Calculated properties

DFT-LDA gives an untwisted (0°) bilayer of ZrSe2 atop GaSe with the bottom-to-top stacking sequence AbbA CaB (sites lettered from the bottom, anions in capitals, strained to a common lattice) (remark: not checked against measurements) a vacuum-aligned VBM (upper-side vacuum) of -5.661 eV and an E_C − E_vac,top of -5.444 eV. DFT (PBEsol) predicts that random substitution of carbon by oxygen in tungsten carbide WC (space group P-6m2) (5.9 per 100 lattice sites, or 12% of the C sites) has a Fermi-level DOS per atom of 0.24 states/(eV atom).